Ga3AsSb2 in Imm2 (+1.6% (001) biaxial strain) was studied in GGA-PBEsol, where its strain energy equals 3.423 meV/atom and its mean in-plane stress (negative in compression) equals 1.334 GPa.

Within GGA-PBEsol, ordered Cd0.8Hg0.2Te in R3m (-1.6% (0001) biaxial strain) is found to have a strain energy of 4.393 meV/atom and a mean in-plane stress (negative in compression) of -1.210 GPa.

Within rev-vdW-DF2, In7GaTeSe7 in P3m1 (+1.5% shear strain between [11-20] and [1-100]) is found to have a strain energy of 0.434 meV/atom and a τ_shear of 0.307 GPa.

Within GGA-PBE, ordered Mg0.5Zn0.5O in P-4m2 (+1% (001) biaxial strain) is found to have a strain energy of 0.778 meV/atom and a mean in-plane stress (negative in compression) of 0.953 GPa.